Calculated properties

ωB97M-V//ωB97X-D3(BJ) gives the gas-phase dissociation SbMe⁻ → Sb⁻ + CH3 (remark: not checked against measurements) a dissociation energy at 0 K of 2.06 eV.
ωB97M-V//ωB97X-D3(BJ) gives the gas-phase dissociation TiF4(NHMe2)⁻ → TiF3(NHMe2) + F⁻ (remark: not checked against measurements) a dissociation energy at 0 K of 3.21 eV.
ωB97M-V//ωB97X-D3(BJ) predicts that gas-phase fragmentation of the NbCl4(NCO)⁻ anion to NbCl4⁻ and neutral NCO (remark: not checked against measurements; far from the other functionals) has a dissociation energy at 0 K of 3.68 eV.
ωB97M-V//ωB97X-D3(BJ) gives anion dissociation (NiHCl⁻ → NiH⁻ + Cl, gas phase) (remark: not checked against measurements; a ground state's spin is unsure) a dissociation energy at 0 K of 5.56 eV.
ωB97M-V//ωB97X-D3(BJ) gives the gas-phase dissociation IrCp(thf)⁻ (in loosely held pieces) → Ir(thf) + Cp⁻ (thf: tetrahydrofuran) (remark: not checked against measurements; includes a large, rough spin-orbit shift; a ground state's spin is unsure) a dissociation energy at 0 K of 1.97 eV.
ωB97M-V//ωB97X-D3(BJ) gives the gas-phase dissociation Ru(CO)3(NH3)⁺ → Ru(CO)2(NH3) + CO⁺ (remark: not checked against measurements) a dissociation energy at 0 K of 9.30 eV.
ωB97M-V//ωB97X-D3(BJ) gives the gas-phase dissociation Ru(Me-amd)⁻ → Ru⁻ + Me-amd (Me-amd: N,N'-dimethylacetamidinato) (remark: not checked against measurements; an atom's spin-orbit lowering may be too small) a dissociation energy at 0 K of 2.48 eV.
ωB97M-V//ωB97X-D3(BJ) gives the breakup of free RhO(OH)2⁺ into the OH⁺ fragment ion and its neutral partner RhO(OH) (remark: not checked against measurements; a ground state's spin is unsure) a dissociation energy at 0 K of 5.67 eV.
ωB97M-V//ωB97X-D3(BJ) gives the gas-phase dissociation AsHEt⁻ → AsEt⁻ + H (remark: not checked against measurements) a dissociation energy at 0 K of 3.09 eV.
ωB97M-V//ωB97X-D3(BJ) gives the gas-phase dissociation SnCl3(OiPr)⁻ → SnCl3 + OiPr⁻ (remark: not checked against measurements) a dissociation energy at 0 K of 3.64 eV.
ωB97M-V//ωB97X-D3(BJ) predicts that the reaction IrOI⁺(g) → IrI(g) + O⁺(g) (remark: not checked against measurements; a ground state's spin is unsure; spin-contaminated) has a dissociation energy at 0 K of 9.03 eV.
ωB97M-V//ωB97X-D3(BJ) predicts that loss of AsH3 from gas-phase WOF4(AsH3)⁺ to form WOF4⁺ (remark: not checked against measurements) has a dissociation energy at 0 K of 3.49 eV.
ωB97M-V//ωB97X-D3(BJ) predicts that the gas-phase dissociation OSiMe3⁺ (rearranged) → SiMe3⁺ + O (parent molecule: trimethylsiloxyl radical) (remark: not checked against measurements) has a dissociation energy at 0 K of 5.16 eV.
ωB97M-V//ωB97X-D3(BJ) gives the breakup of free HfF3(OH)⁺ into the OH⁺ fragment ion and its neutral partner HfF3 (remark: not checked against measurements) a dissociation energy at 0 K of 6.78 eV.
ωB97M-V//ωB97X-D3(BJ) predicts that Re(O)H⁺ → ReO⁺ + H (gas phase) (remark: not checked against measurements; a ground state's spin is unsure) has a dissociation energy at 0 K of 3.28 eV.
ωB97M-V//ωB97X-D3(BJ) predicts that the gas-phase dissociation AlH(NEtMe2)⁺ → Al(NEtMe2) + H⁺ (remark: not checked against measurements) has a dissociation energy at 0 K of 10.51 eV.